{"formula": "rhombohedral Al1 Ga1 O3", "sg": "R3c", "xc": "derived from r2SCAN and from AFQMC on cohesion (with the RPA's size correction)", "AFQMC cohesive energy density [eV/Å³]": 0.63}
{"formula": "MgB2O4", "sg": "C2/c", "xc": "derived from r2SCAN and from AFQMC on cohesion (with the RPA's size correction)", "AFQMC cohesive energy density [eV/Å³]": 0.807}